1. Al, pressure: 5 GPa: r²SCAN room-temperature resistivity 1.7 μΩ-cm; vs lab value: Al (Fm-3m) at ambient pressure: resistivity = 2.65 μΩ cm (293 K)